DFT results

WC gives titanium monosulphide [No. 187] a density of states N(E) averaged over approximately E<sub>F</sub> ± 0.4 eV of 0.361 states/eV per atom.
PET-MAD-S 1.6 (machine-learned potential) predicts that Au<sub>4</sub>In<sub>4</sub>BiSb [No. 164] ((2+2) SL) has an average volume per atom of 24 Å^3/atom.